Computed values

We ran HSE06 ΔSCF on r²SCAN+rVV10 geometries on a surface Hf atom (bonded to 4 O, and to Br of the adsorbate; 0.8 Å below the adsorbate-free surface's top heavy atom) beside reacted HBr (split into Br (on Hf) and H (on O)) on pristine monoclinic HfO2(001) (coverage 0.95 per nm²) (remark: its lab check passed, but had no case like this; the surface is metastable, as it has a lower form; other products may be lower; less sure for a transition metal in a compound) and found that its core-level Hf 4f7/2 binding-energy shift (relative to the substrate's own line) is -0.07 eV.

When a Hf atom (in C2H7HfO2S; bonded to 2 O and S, and to 2 O of the surface) of the adsorbed product of the step O-Hf(OMe)3* + H2S → O-Hf(OMe)2(SH)* + MeOH (earlier: Hf(OMe)4 monomer binds at O-H and loses OMe as MeOH) on (101) face of alpha-cristobalite SiO2 carrying 4.9 hydroxyls per square nanometre as single silanols (coverage 0.61 per nm²) is calculated with r²SCAN ΔSCF on r²SCAN+rVV10 geometries (remark: not checked against measurements; the product may have lower forms; less sure for a transition metal in a compound), the core-level Hf 4f7/2 binding-energy shift (relative to Hf bonded to 4 O in gaseous Hf(OMe)4) is 0.67 eV, the initial-state part of the Hf 4f7/2 shift (relative to Hf bonded to 4 O in gaseous Hf(OMe)4) is 1.47 eV and the final-state (screening) part of the Hf 4f7/2 shift (relative to Hf bonded to 4 O in gaseous Hf(OMe)4) is -0.80 eV.